DFT results

Within r2SCAN on HSE06 geometries, a nearest-neighbor Va_Ga–As_Ga pair in zinc-blende gallium monoarsenide (F-43m, No. 216) (charge -2, spin 1/2, about Cs symmetry, nucleus: As with 4 As at 2.50 to 2.58 Å, part of the defect, 2.58 Å from the atom with the most spin) is found to have a quadrupole coupling eQVzz/h of ⁷⁵As of -57.1 MHz and a net spin on the atom (in its Voronoi cell) of 0.070 electrons.